Computed values

K2NiF4-type Sr2HfO4 was studied in PBE0, where its net spin moment equals 0.00 Bohr magnetons per atom.
spinel Sn2SiN4 was studied in r2SCAN+rVV10, where its net spin moment equals 0.00 Bohr magnetons per atom.
manganese gallium silicide (MnGa2Si3) (space group C2/m) was studied in DFT (r2SCAN), where its net spin moment equals 0.00 Bohr magnetons per atom.
barium silver oxide (Ba2Ag4O3) (space group R-3m) was studied in DFT (r2SCAN) (remark: the magnetic order is undecided), where its net spin moment equals 0.06 Bohr magnetons per atom.
intermetallic Fe2PdPt (space group P4/mmm) was studied in DFT (r2SCAN), where its net spin moment equals 1.76 Bohr magnetons per atom.
Cu4OI2 (space group P-42m) was studied in r2SCAN+rVV10, where its net spin moment equals 0.00 Bohr magnetons per atom.
strontium scandium oxide (Sr2Sc2O5) (space group Imma) was studied in DFT (r2SCAN), where its net spin moment equals 0.00 Bohr magnetons per atom.
strontium magnesium silicide (Sr3MgSi8) (space group P-3m1) was studied in DFT (r2SCAN), where its net spin moment equals 0.00 Bohr magnetons per atom.
Within DFT (r2SCAN), HfAl4GeSb (space group Pm) is found to have a net spin moment of 0.00 Bohr magnetons per atom.
Within r2SCAN+U+rVV10, WSeF2 (space group Pnnm) is found to have a net spin moment of 0.00 Bohr magnetons per atom.
VAs2O6 (space group P1) was studied in r2SCAN+U, where its net spin moment equals 0.19 Bohr magnetons per atom.
Within r2SCAN+rVV10, Mg2O(CN2) (space group P4/mmm) is found to have a net spin moment of 0.00 Bohr magnetons per atom.
Within r2SCAN+rVV10, PdIn2GeTe5 (space group P2_1) is found to have a net spin moment of 0.00 Bohr magnetons per atom.
manganese scandium hafnium selenide (MnSc2HfSe6) (space group R-3) was studied in r2SCAN+rVV10, where its net spin moment equals 0.00 Bohr magnetons per atom.
nickel titanium molybdenum oxide (NiTiMoO6) (space group P-1) was studied in r2SCAN+U, where its net spin moment equals 0.00 Bohr magnetons per atom.
manganese platinum arsenide (Mn5PtAs2) (space group P2_1/m) was studied in r2SCAN+rVV10, where its net spin moment equals 0.00 Bohr magnetons per atom.
Within DFT (r2SCAN), chromium indium carbide (Cr2InC) (space group P6_3/mmc) is found to have a net spin moment of 0.00 Bohr magnetons per atom.
InThMo2N5 (space group P4/mmm) was studied in DFT (r2SCAN) (remark: the magnetic order is undecided), where its net spin moment equals 0.00 Bohr magnetons per atom.
Within HSE06+D3, NiTe7O15 (space group P1) is found to have a net spin moment of 0.09 Bohr magnetons per atom.
Within r2SCAN+rVV10, CoBr2 (cobalt dibromide) (space group Pna2_1) is found to have a net spin moment of 0.00 Bohr magnetons per atom.
intermetallic Co2Ga3 (space group I4/mmm) was studied in DFT (r2SCAN) (remark: the magnetic order is undecided), where its net spin moment equals 0.32 Bohr magnetons per atom.
Within r2SCAN+rVV10, lead tin selenide (PbSnSe3) (space group P2_1/m) is found to have a net spin moment of 0.00 Bohr magnetons per atom.
intermetallic Sc2Mg3Co3 (space group P-3m1) was studied in DFT (r2SCAN) (remark: the magnetic order is undecided), where its net spin moment equals 0.41 Bohr magnetons per atom.
gallium vanadium oxide (Ga3VO6) (space group Pbca) was studied in r2SCAN+U, where its net spin moment equals 0.00 Bohr magnetons per atom.